## trigonal La7BiO12 (P3m1, #156), (11-20) surface
r2SCAN+rVV10 results
remark: a learned potential puts a cut that couldn't be used 0.33 J/m² lower
CBM depth below vacuum (semi-local functional): 0.51 eV
semilocal IP: 4.04 eV

## BaSrZnTeO6 (P42/nnm), (111) surface
r2SCAN+rVV10 results
CBM depth below vacuum (semi-local functional): 3.23 eV
semilocal IP: 5.17 eV

## orthorhombic RbGa2Al5O2N6 (Cmc2_1, #36), (010) surface
r2SCAN+rVV10 results
CBM depth below vacuum (semi-local functional): -2.32 eV
semilocal IP: 1.22 eV

## PrBr2Cl (P21/m), (001) surface
r2SCAN+rVV10 results
remark: 4f levels left out
CBM depth below vacuum (semi-local functional): 3.62 eV
semilocal IP: 7.61 eV

## monoclinic Cs3LuH6 (P2_1/c, #14), (11-1) surface
DFT (r2SCAN) results
remark: about 1.1 eV more on a face of like energy
CBM depth below vacuum (semi-local functional): 0.53 eV
semilocal IP: 3.72 eV

## rhombohedral CaTh2N3F (R-3m, #166), (0001) surface
r2SCAN+rVV10 results
CBM depth below vacuum (semi-local functional): 3.38 eV
semilocal IP: 5.04 eV

## triclinic NaYP2S6 (P-1, #2), (011) surface
DFT (r2SCAN) results
CBM depth below vacuum (semi-local functional): 3.15 eV
semilocal IP: 6.07 eV

## triclinic ordered Cs0.5Li0.5Al2SbTe2 (P1, #1), (001) surface
r2SCAN+rVV10 results
CBM depth below vacuum (semi-local functional): 0.28 eV
semilocal IP: 1.81 eV